DFT results

When a (11-20)-oriented W2CO surface (space group P3m1, #156) (8.8 Å film) is calculated with GGA-PBE, the electron work function is 4.65 eV.
In experiments on TiN (Fm-3m), the work function is 4.7 eV. We ran BLYP on a (001)-oriented titanium nitride surface (8.4 Å film) and found that its electron work function is 2.53 eV.
We ran GGA-PBEsol on the (110) surface of LaIrP (space group I41md) (7.3 Å film) and found that its electron work function is 3.48 eV.
We ran RPBE on a (110)-oriented HfNbC2 surface (space group P4/mmm, #123) (9.1 Å film) and found that its electron work function is 3.34 eV.
We ran r2SCAN meta-GGA on a (10-10)-oriented Sc2InN3 surface (space group P-3m1, #164) (5.6 Å film) and found that its electron work function is 2.79 eV.
In experiments on Ni2Si (Pnma), the work function is 4.94 eV. When a (110)-oriented dinickel silicide surface (space group Fm-3m, #225) (16.9 Å film) is calculated with GGA-PBEsol, the electron work function is 4.92 eV.
When a (111)-oriented L12 Fe3Ni surface (space group Pm-3m, #221) (4.0 Å film) is calculated with GGA-PBEsol, the electron work function is 4.96 eV.
We ran DFT-LDA on a 2D form of FeNbSe4 (space group Cm, #8) (3 layers) (remark: doubtful) and found that its electron work function is 5.00 eV.
We ran GGA-PBEsol on a (001)-oriented SrNiO2 surface (space group Cmcm, #63) (3.7 Å film) and found that its electron work function is 3.31 eV.
Measurements on CoSi2 (Fm-3m) find a work function of 4.4 eV (approximate mid-value of reported values). When the (111) surface of fluorite-type CoSi2 (space group Fm-3m) (9.2 Å film) is calculated with GGA-PBEsol, the electron work function is 5.25 eV.
When a (110)-oriented TaVC2 surface (space group P4/mmm, #123) (6.5 Å film) is calculated with r2SCAN meta-GGA, the electron work function is 3.69 eV.
In experiments on Co (fcc, Fm-3m), the work function is 5 eV. When a (001)-oriented cobalt surface (space group Fm-3m, #225) (8.8 Å film) is calculated with GGA-PBE, the electron work function is 4.61 eV.